Simulation summary

| compound | system | method | remark | adsorption energy E_ads (negative = bound) [eV] |
|---|---|---|---|---|
| I adatom on Ru(0001) at an hfac precoverage of 1.3×10¹⁴ cm⁻² | 1.59 nm² cell, hfac: hexafluoroacetylacetonate | rev-vdW-DF2 | this method missed its lab check on clean surfaces | -3.73 |